[HSE06+SOC] trigonal GaYI (#164): intrinsic thermopower at 300 K with a scattering rate proportional to the density of states = -41 uV/K, intrinsic thermopower at 600 K with a scattering rate proportional to the density of states = -64 uV/K, intrinsic thermopower at 900 K with a scattering rate proportional to the density of states = -80 uV/K
[r2SCAN+SOC] scheelite-type strontium tungstate, n-type carriers: highest power factor normalised by the relaxation time at 300 K = 9.6 ×10¹⁰ W/(m K² s), highest power factor normalised by the relaxation time at 600 K = 18 ×10¹⁰ W/(m K² s), highest power factor normalised by the relaxation time at 900 K = 19 ×10¹⁰ W/(m K² s)